{"formula": "wurtzite AlN with Ca on 8.33% of the cation sites and Ti on 8.33% of the cation sites", "case": "(0001) film at +3% biaxial strain, one quasi-random Al40Ca4Ti4N48 cell, lowest unconstrained path found for polarization reversal in 48 formula units", "xc": "HSE06 on r2SCAN+rVV10 geometries", "remark": "not checked against measurements", "ferroelectric switching energy barrier [meV per formula unit]": 58.6}